Computed values

formula, symmetry, system, functional, remark, result
Cd2Zn4S3Te3, Cm, +1% (001) biaxial strain, r2SCAN+D3(BJ)-ATM, doubtful, directional harmonic mean hole mass ⟨1/m_h*⟩⁻¹ 0.294 m_e
Mg3SSeTe, P3m1, -, DFT (PBE), -, directional harmonic mean hole mass ⟨1/m_h*⟩⁻¹ 0.471 m_e; Voigt–Reuss–Hill shear modulus 15.69 GPa; Hill-averaged Young's modulus 41.97 GPa; elastic stiffness coefficient c11 68.42 GPa; elastic stiffness coefficient c12 31.32 GPa
Y3In4N7, C2/m, lattice parameters set to Y3Sc4N7 values, mBJ, doubtful, directional harmonic mean hole mass ⟨1/m_h*⟩⁻¹ 0.723 m_e
Mg4SnGeSi2N8, P1, -, DFT (PBEsol), -, directional harmonic mean hole mass ⟨1/m_h*⟩⁻¹ 1.930 m_e
CdZnTe2, P3m1, -, revPBE, -, directional harmonic mean hole mass ⟨1/m_h*⟩⁻¹ 0.239 m_e
Al5InGa2Sb2As6, Pm, -, RPBE, -, directional harmonic mean hole mass ⟨1/m_h*⟩⁻¹ 0.298 m_e
B3N2P, Imm2, uniaxially strained by -0.8% along [100], mBJ, doubtful, directional harmonic mean hole mass ⟨1/m_h*⟩⁻¹ 0.414 m_e
CSiO4, P2_1, -, LDA+U, -, directional harmonic mean hole mass ⟨1/m_h*⟩⁻¹ 2.485 m_e